Simulation summary

crystal & case & method & remark & result \\
\hline
decomposition of surface-bound Al(CH$_3$)$_2$F to surface-bound Al(CH$_3$)$_2$ and fluorine adatom on W(110) & - & harmonic transition-state theory on optB88-vdW//rev-vdW-DF2 & the same calculation in rev-vdW-DF2 missed its lab check on barriers & log10 of the reverse rate coefficient in s⁻¹ per surface site at 300 °C, for unit coverages of the reacting species 11.5; log10 of the reaction probability per incident gas molecule at 300 °C 0.0 \\
monolayer WS2 on a polar monolayer of α-In2Se3-type Ga2S3 & 2×2 on √3×√3 cells, rotated by 30°, the polar layer strained to fit, as the polar layer's dipole switches from away from WS2 to toward it & rev-vdW-DF2 & not checked against measurements & energy difference per unit area (final minus initial) 0.76 meV Å⁻²; electrostatic potential step change, top minus bottom vacuum 2.645 V; shift of the WS$_2$ valence band maximum relative to that of the polar layer -1.285 eV; change in the conduction band discontinuity ΔE$_c$ (WS$_2$ minus polar layer) -1.270 eV; atom-averaged electrostatic potential shift, WS$_2$ minus polar layer 1.276 V \\